Calculated properties

Within HSE06 hybrid DFT, a neutral Se vacancy (3-fold site) in CaCr2Se4 (P2/m) (28-atom cell) (remark: doubtful) is found to have a calculated largest E$_g$ near the Fermi energy of 0.683 eV.